DFT results

Mn16SiGe [C2/m]
functional: optB88-vdW
average DOS within approximately ±0.4 eV of the Fermi level: 1.271 states/eV per atom

FrIBrCl [R3m], Te substituting for I, 1 in 8
functional: hybrid DFT (HSE06)
computed widest band gap in the vicinity of the Fermi level: 1.129 eV
total spin moment per cell: 1 Bohr magnetons
largest atomic spin magnetic moment: 0.570 Bohr magnetons

Mo2RhCo5 [Amm2], Mo-site Nb (site 1 of 2), 1 in 8
functional: DFT (r2SCAN)
total spin moment per cell: 14.92 Bohr magnetons
largest atomic spin magnetic moment: 1.079 Bohr magnetons

Zn2Ga3AlO8 [R-3m], neutral O vacancy (next to 1 Al, 2 Ga and 1 Zn), 28-atom cell
functional: DFT (r2SCAN)
average outward relaxation of the first-neighbor shell around the defect: -0.084 Å
maximum host-atom displacement: 0.335 Å

InGa2Al2P5 [I-4m2]
functional: DFT (PBEsol)
V/N: 21.2 A^3/atom

FePt5(10-10) slab [P-62m], 12.4 Å film
functional: SevenNet-0 (machine-learned potential)
E_surf: 1.56 J m⁻²

ZnGa5O8 [I-4m2], neutral Ga vacancy (4-fold site), 28-atom cell
functional: SOGGA
average DOS within approximately ±0.4 eV of the Fermi level: 0.325 states/eV per atom

FeCo2Ga [Fm-3m], Nb substituting for Ga, 1 in 8
functional: r2SCAN+rVV10
ΔE_sub: 0.57 eV

K3CoN6O12 [Fm-3], neutral N vacancy, 44-atom cell
functional: DD-RSH-CAM
computed widest band gap in the vicinity of the Fermi level: 6.442 eV
computed E_LUMO − E_HOMO: 6.442 eV
total spin moment per cell: 1 Bohr magnetons
largest atomic spin magnetic moment: 0.431 Bohr magnetons

La4Ir4ZnPd3 [P2/m]
functional: DFT (PBEsol)
average DOS within approximately ±0.4 eV of the Fermi level: 0.633 states/eV per atom
Hill-averaged shear modulus G_H: 47.22 GPa
modulus of elasticity (Hill average): 128.1 GPa
highest Γ-point phonon frequency of the simulation cell: 251.4 cm⁻¹
ΔH_mix relative to LaIrPd (Imma) and LaIrZn (Imma): -22.97 meV/atom
Poisson's ratio (Voigt–Reuss–Hill average): 0.357

Rb2VCl4Br2 [I4/mmm], (101) surface, 11.5 Å film
functional: HISS
net magnetic moment μ: 0.11 μ_B/atom

LiMgPdSn(1 1 0) slab [F-43m], 6.8 Å film
functional: DFT (PBEsol)
electron work function: 4.00 eV

gamma-indium monoselenide [R3m], In-site Li (site 2 of 2), 1 in 14
functional: rVV10
lattice parameter along the a axis: 4.150 Å
cell length c: 24.50 Å
average of the 4 shortest interatomic distances from the doping site: 2.604 Å
change in average atomic volume: -0.983 %

Zr5Pb3As [P63/mcm]
functional: DFT (PBEsol)
average DOS within approximately ±0.4 eV of the Fermi level: 0.508 states/eV per atom

Rb2CaNiF6 [Fm-3m]
functional: PBE0
computed widest band gap in the vicinity of the Fermi level: 7.376 eV
computed E_LUMO − E_HOMO: 7.376 eV
largest atomic spin magnetic moment: 1.805 Bohr magnetons

Au4CuInSn6 [P1], neutral Sn vacancy (next to 3 Au and 1 Cu), 24-atom cell, from the pure elements
functional: DFT (r2SCAN)
remark: doubtful
formation enthalpy: 0.25 eV